Computed values

## non-crystalline SiO2 with 4.1 surface OH per nm², reaction O-H* + O-Ru(EtCp)* → (O)2Ru* + EtCpH (later ligand exchange; following O-H* + Ru(EtCp)(dmpd) → O-Ru(EtCp)* + Hdmpd; the grafted Ru is bonded to one O and one OH of the surface; dmpd = 2,4-dimethylpentadienyl), 1.45 nm² cell
rev-vdW-DF2//r2SCAN+rVV10 results
remark: not checked against measurements; may be largely strain; one patch of a glass that a learned potential made
reaction energy (to the separated products): 4.22 eV
reaction energy (to the adsorbed products, before desorption): 0.61 eV
desorption energy of the gaseous product: 3.61 eV

## the reaction PF3* → PF2* + F* on Al/Ni-terminated NiAl(110)
r2SCAN+rVV10//rev-vdW-DF2 results
remark: not checked against measurements
reaction energy (each species adsorbed separately): -0.08 eV

## splitting of surface-bound SiH3Cl into surface-bound SiH2Cl and one hydrogen adatom on the nickel/silicon-terminated (010) face of NiSi (b the shortest axis, c the longest)
optB88-vdW//rev-vdW-DF2 results
remark: not checked against measurements
reaction energy (each species adsorbed separately): -0.57 eV

## pristine Ru(0001), reaction C2H5S* + H2 → EtSH + H* at a full inhibitor layer of ethanethiol (bound by EtSH → C2H5S* + ½ H2; 6.3 per nm²), 1.57 nm² cell
r2SCAN+rVV10 results
remark: this method missed its lab check on layers' densities and losses
reaction energy (from the separated reactants to the adsorbed products): 0.17 eV
reaction energy (from the separated reactants to the separated products): 0.92 eV
desorption energy of the gaseous product: 0.75 eV

## fragmentation of Ir(211)-bound BH2OC(CF3)(CHC(CF3)(O)) into BH2 and hexafluoroacetylacetonate (hfac) adsorbates, hfac: hexafluoroacetylacetonate
rev-vdW-DF2 results
remark: not checked against measurements; a bond is so stretched that an adsorbate may be little more than its pieces
reaction energy (each species adsorbed separately): -0.20 eV

## cyclo[C(CHCH2)CHCHCHCHCH]_ads → cyclo[C(CHCH)CHCHCHCHCH]_ads + H_ads at the molybdenum (110) surface
optB88-vdW//rev-vdW-DF2 results
remark: not checked against measurements
reaction energy (each species adsorbed separately): -0.23 eV

## amorphous Si3N4, surface groups: 4.3 NH2/nm² + 4.3 NH/nm², reaction N-H* + BCl3 → N-BCl2* + HCl, 1.16 nm² cell
ωB97M-V//r2SCAN+rVV10 with a CCSD(T) cluster correction results
remark: not checked against measurements; its edge-sharing tetrahedra may be unusually reactive; one patch of a glass that a learned potential made; the slab has a lower form
reaction energy (from the separated reactants to the separated products): -0.67 eV

## elementary step RuO4* + * → RuO3* + O* on RuAl(100) with Al termination
rev-vdW-DF2 results
remark: this method puts whole depositions too far uphill; the surface itself rearranges
reaction energy (each species adsorbed separately): -0.16 eV

## bond scission in Mo(HBr)(NH)Br2* to give Mo(NH)Br2* and HBr* on a β-Mo2N(001) slab terminated by Mo and N atoms
RPBE//rev-vdW-DF2 results
remark: this method puts whole depositions too far uphill
reaction energy (each species adsorbed separately): -0.08 eV

## the reaction NH* + O* → OH* + N* on Si-terminated C49-TiSi2(021) (axes a < c < b)
optB88-vdW//rev-vdW-DF2 results
remark: not checked against measurements
reaction energy (each species adsorbed separately): 0.40 eV

## decomposition of adsorbed CCHCHC(C)CHC to adsorbed CCHCHCCHC and adsorbed atomic carbon on the Rh(111) surface
RPBE//rev-vdW-DF2 results
remark: not checked against measurements
reaction energy (each species adsorbed separately): 0.36 eV

## amorphous HfO2 with 6.7 OH per nm², reaction O-H* + HfCp2Cl2 → O-Hf(C5H5)2Cl* + HCl (HfCp2Cl2 = dichlorobis(cyclopentadienyl)hafnium) at a full inhibitor layer of butanethiol (bound by BuSH + OH* → C4H9S* + H2O; 3.3 per nm²), less one molecule per cell,, 1.19 nm² cell
optB88-vdW//r2SCAN+rVV10 results
remark: not checked against measurements; one patch of a glass that a learned potential made
reaction energy (from the separated reactants to the separated products): -0.35 eV

## the reaction CC(C)NH2* → CCNH2* + C* on Co(0001)
r2SCAN+rVV10//rev-vdW-DF2 results
remark: not checked against measurements
reaction energy (each species adsorbed separately): 0.55 eV

## reaction Ir(EtCp)(cod)* → Ir(cod)* + (EtCp)* on Al/Ir-terminated IrAl(110), cod: 1,5-cyclooctadiene
r2SCAN+rVV10//rev-vdW-DF2 results
remark: this method puts whole depositions too far uphill
reaction energy (each species adsorbed separately): -2.22 eV

## amorphous SiBCN with 8% H (modelled as Si28B24N54C8H10), reaction B-C + NH3 → B-NH2 + H-C of one molecule with one B-C bond, at one 1.57 Å bond picked as typical, with the attacked B bonded to 2 N and 1 C, and the leaving C to 2 B and 2 Si at angles of 108°, 113° and 114° to the bond
r2SCAN on r2SCAN+rVV10 geometries results
remark: the same calculation in r2SCAN+rVV10 missed its lab check on reaction energies; the glass is a bond-switching model; this glass's gap and easiest reactions may be those of defects
reaction energy (from the free gas and the empty glass, negative if favourable): 0.36 eV

## reaction RuI* → Ru* + I* on Ru/Si-terminated CsCl-type RuSi(110)
r2SCAN+rVV10//rev-vdW-DF2 results
remark: this method puts whole depositions too far uphill
reaction energy (each species adsorbed separately): 0.35 eV

## reaction Ta((CH3)3CN)(NH3)* → Ta((CH3)3CN)(NH2)* + H* on N-terminated ε-TaN(10-11)
optB88-vdW//rev-vdW-DF2 results
remark: this method puts whole depositions too far uphill
reaction energy (each species adsorbed separately): -1.78 eV

## a-SiCN:H with 21 at.% H (modeled as Si46N32C26H28), reaction Si-H + HF → Si-F + H2 of one molecule with one Si-H bond, at one 1.47 Å bond picked for a low transition state, with the attacked Si bonded to 1 H, 2 N and 1 C, and the leaving H to 1 Si
PBE0-D3(BJ) on r2SCAN+rVV10 geometries results
remark: the same calculation in r2SCAN+rVV10 missed its lab check on reaction energies; the glass is a bond-switching model; this glass's gap and easiest reactions may be those of defects
reaction energy (from the free gas and the empty glass, with the by-product removed to the gas, negative if favourable): -1.05 eV

## the reaction N2* → 2 N* on Si-terminated tetragonal MoSi2(112) precovered with 9.7 N per nm², 1.24 nm² cell
rev-vdW-DF2 results
remark: not checked against measurements; the surface itself rearranges; the layer rearranges into a lower form than its reference; the layer has a lower arrangement that the search missed; may include a further rebuilding of the surface
reaction energy (each species adsorbed separately): -0.98 eV

## Ta(CH3CH(CH2)CH3)Cl4* → TaCl4* + CH3CH(CH2)CH3* on the Al-terminated Al3Ta(110) surface
rev-vdW-DF2 results
remark: this method puts whole depositions too far uphill; the program warned about an electronic state
reaction energy (each species adsorbed separately): -1.00 eV

## Si28B6P4O75 model of BPSG with three B and two P for every 14 Si, reaction Si-O + HF → Si-F + H-O of one molecule with one Si-O bond, at one 1.61 Å bond picked as typical, with the attacked Si bonded to 4 O, and the leaving O to 2 Si at an angle of 150° to the bond
rev-vdW-DF2 on r2SCAN+rVV10 geometries results
remark: the same calculation in r2SCAN+rVV10 missed its lab check on reaction energies; the glass is a bond-switching model
reaction energy (from the free gas and the empty glass, negative if favourable): 0.20 eV

## Si(001)-(2×1), otherwise clean, 1 subsurface Ga atom under the site, reaction Cl* + H* → HCl(g) (recombinative desorption) at neighbouring atoms of two dimers in one row (Si-Cl and Si-H), 2.36 nm² cell
HSE06-D3(BJ)//r2SCAN+rVV10 results
remark: not checked against measurements
reaction energy (to the separated products): 2.64 eV

## otherwise H-covered 4H-SiC(0001) with bilayer steps, reaction CH3* + H* → CH2* + H2(g) (elimination from an adsorbed fragment; the group's H leaves with the other site's H, and its C atom bonds to that site) at an atom of a step's edge and a top atom bonded to it (C-CH3 and Si-H), 2.62 nm² cell
HSE06-D3(BJ)//r2SCAN+rVV10 results
remark: not checked against measurements
reaction energy (to the separated products): 2.44 eV
reaction energy (to the adsorbed products, before desorption): 2.38 eV
desorption energy of the gaseous product: 0.06 eV

## clean Si(001)-2×1, calculated in a cell of four dimers, reaction Si2H6(g) → SiH3* + SiH3* (dissociative adsorption; the two halves go to facing atoms of two dimer rows) at whichever two nearby dimer atoms give the lowest path (bare Si and bare Si), 1.18 nm² cell
r2SCAN+rVV10 results
remark: not checked against measurements; a state with two lone dangling bonds may have a lower, spin-polarized form; its electronic state is in doubt
reaction energy (from the separated reactants to the product): -2.28 eV